Calculated properties

Task: estimate the DFT-HSE06 result for interstitial Ta in 3C-SiC (F-43m) (in the lowest form on its migration path) (remark: not checked against measurements).
Answer: charge-state +4 relaxation volume, Fermi level pinned to the valence band edge 16.9 Å^3 and Ω_rel for q = +4 with EF at the conduction-band minimum 15.3 Å^3